Si on the Al site at the (112)[11̄0] symmetric tilt grain boundary in θ-CuAl₂, solute concentration at the boundary of 1 atom/0.83 nm² by RPBE (remark: not checked against measurements) -> energy change on moving the solute from a substitutional site in bulk CuAl₂ to the most stable segregation site -0.03 eV